Calculated properties

## Mg8Cu2AlZn in P422, +0.5% uniaxial strain along [001]
PBEsol results
computed band gap: 0.00 eV